With a mean-field microkinetic model on rev-vdW-DF2 (worse than guessing on published processes), we obtain for thermal ALD of Ni2Si on Ni-terminated δ-Ni2Si(100) (axes b < a < c) from Ni(iPr-amd)2, then SiH4 (doses: 10 Pa for 2 s then 100 Pa for 10 s, with 5 s purges, iPr-amd: N,N'-diisopropylacetamidinate) (remark: this model missed its lab check; growth from the precursor alone may be false; the model has no sink for the precursor's carbon, so any that stays limits growth; saturation is unsure, as dense layers rebuild the surface; unlimited, CVD-like growth from an endless supply of gas, off the film's composition, with solid C favoured; the amount may depend on the film's assumed reach) a net GPC (Ni, 100 °C) of 46 atoms/nm², a net GPC (Si, 100 °C) of 93 atoms/nm², a net GPC (Ni, 300 °C) of 100 atoms/nm² and a net GPC (Si, 300 °C) of 210 atoms/nm².
Calculations on an F atom (in C2F3O2; bonded to C; one of 3 alike) of reacted CF3COOH (split into C2F3O2 (on Si) and H (on N)) on a-Si3N4 with 4.3 NH2/nm² and 4.3 NH/nm² (0.86 nm⁻² coverage) with HSE06 ΔSCF on r²SCAN+rVV10 geometries (remark: its lab check passed, but had no case like this; one small patch, and a learned potential made the glass; the surface is metastable, as it has a lower form; other products may be lower) yield a F 1s core-level binding energy (CLBE, from the surface's pre-adsorption vacuum level, aligned to one measured peak) of 692.94 eV.
Calculations on Gd in place of Hf paired with a vacancy of O at the 180° domain wall on (010) in polar orthorhombic (Pca21) Hf0.5Zr0.5O2 (with the tetragonal pattern reversed and the polar layers in register, which is locally Pbca, cations ordered in planes that alternate along c, charge +1, defect at (0, 0, 0) and (0.25, -0.25, -0.25) of the non-polar parent's cell, 3-fold O site, one defect per 53 Å² of wall) with PBEsol on r²SCAN+rVV10 geometries (remark: not checked against measurements; the defect partly reverses its neighbours; the defect changes its form as the wall passes; the defect's form is only metastable; uncorrected for its images' field, which can attract the wall) yield an absolute difference in defect energy between the two domains of 0.218 eV.
With r²SCAN + Boltzmann transport with a constant mean free path, we obtain for AuCu3-type In3Y [Pm-3m, No. 221] (relaxed using the r2SCAN functional) (remark: this method missed its lab check) an apparent carrier concentration from the magnitude of the mean Hall coefficient at 295 K of 6.41 ×10²² cm⁻³ and a μH/λ at 295 K (mean free path λ in nm) of 0.865 cm² V⁻¹ s⁻¹.
With r2SCAN meta-GGA, we obtain for ytterbium-doped HfO2 in the polar Pca2_1 phase, Yb on 6.25% of cation sites with compensating V_O on 1.56% of O sites (relaxed lattice parameters and positions (zero stress), one Hf30Yb2O63 SQS, no configurational averaging) (remark: not checked against measurements) a bulk modulus K (VRH) of 215 GPa and a shear modulus (Voigt–Reuss–Hill average) of 109 GPa.
With r²SCAN+rVV10, we obtain for ZrCl4 adsorption on clean Ia-3 Y2O3(111) (adsorbed without dissociation, 0.52/nm²) a surface deformation energy of 1.82 eV, a deformation energy of the adsorbate of 2.45 eV, an interaction energy of the deformed adsorbate and surface of -8.18 eV, an Ec^nl contribution to E_ads of -0.51 eV, a ΔZPE of adsorption of 0.02 eV and a highest harmonic ν̃ of the adsorbate of 713 1/cm.
Calculations on Cl2 adsorbed on the hydroxylated (110) surface of rutile SnO2 carrying 4.7 terminal and 4.7 bridging OH per nm² (adsorbed without dissociation, 0.78/nm²) with HSE06-D3//r²SCAN+rVV10 (remark: not checked against measurements; depends on the slab's thickness) yield an adsorption energy, negative when adsorption is favourable of -0.38 eV.
Calculations on CHCHC adsorbed on Ir(111) with rev-vdW-DF2 yield a shortest C–Ir bond length between adsorbate and surface of 1.98 angstrom, a C–C bond length in the adsorbate of 1.44 angstrom and a length of the longest C-H bond within the adsorbed species of 1.10 angstrom.
With r²SCAN on r²SCAN+rVV10 geometries, we obtain for an unsupported (110) nanosheet comprising 8 cationic layers of t-ZrO2 (P42/nmc) (hkl in the 3.6 × 3.6 × 5.2 Å cell setting, 2 H2O/26 Å² adsorbed on each face) (remark: the same calculation in r2SCAN+rVV10 missed its lab check) an E_surf (mean of both faces, relative to the crystal and free H2O at 0 K) of -0.26 J m⁻² and a mean H2O uptake energy per molecule, relative to the adsorbate-free film (negative if downhill) of -1.677 eV.
With HISS, we obtain for O vacancy with added N near the amorphous HfO2/amorphous InGa3Zn2O8 interface (1.0 Å from interface 1 on the amorphous HfO2 side) (remark: one site in one model; includes a wider rearrangement of the stack; not checked against measurements) a dissociation energy for release of a free N atom, defect charge q = +1 in both initial and final states of 4.34 eV.
Calculations on OH⁻-induced splitting of Ge(SiH3)3-SiH3 (SiGe model cluster) at its Ge–Si bond under aqueous conditions (reactants plus 3 explicit H2O, etchant conc. 1 M, direct non-adduct route) with PBE0-D3(BJ)/SMD//B3LYP-D4 (remark: this method missed its lab check; ωB97M-V's barriers for Ge and SiGe are far above those from measured etch rates) yield an overall free-energy barrier ΔG‡ (25 °C, largest climb from the reactants or any earlier minimum) of 130.7 kJ/mol and a log10 of the Eyring rate constant per bond (s⁻¹) at 25 °C and 1 M etchant of -10.1.
Calculations on the gas-phase dissociation AsH2(OH) → AsH(OH) + H with PBE0-D3(BJ)//ωB97X-D3(BJ) (remark: not checked against measurements) yield a BDE at 0 K of 2.83 eV.